Calculated properties

titanium palladium nitride Ti2PdN (space group P63/mmc), (20-23) face by r²SCAN → specific surface energy 2.0 J/m2
Ti2Ga5 (space group Cmcm), (151) surface by r²SCAN → specific surface energy 1.4 J/m2
lanthanum zinc oxide La3ZnO (space group Imma), (110) face by r²SCAN → specific surface energy 0.9 J/m2
GeIn2S (211) (space group I-42d) by r²SCAN+rVV10 → specific surface energy 0.7 J/m2
Y-Mn-Al compound YMnAl (space group Imma), (031) face by r²SCAN → specific surface energy 1.5 J/m2
BaSe2S (space group P21), (101) surface by r²SCAN → specific surface energy 0.4 J/m2
sodium zinc oxide Na6ZnO4 (space group P63mc), (21-30) face by r²SCAN+rVV10 → specific surface energy 0.7 J/m2
RuGa15Ge4Sb8Te4 (space group Cm), (001) surface by r²SCAN+rVV10 → specific surface energy 0.8 J/m2
thallium aluminum selenide TlAlSe2 (space group I4/mcm), (110) face by r²SCAN (remark: may be polar) → specific surface energy 0.6 J/m2
magnesium cadmium selenide Mg2CdSe3 (space group P63mc), (10-10) face by r²SCAN+rVV10 → specific surface energy 0.5 J/m2
Fe-Co-Sn compound FeCo2Sn3 (space group Pmma), (212) face by r²SCAN → specific surface energy 1.1 J/m2
Rb3S3Sb (111) (space group P213) by r²SCAN → specific surface energy 0.3 J/m2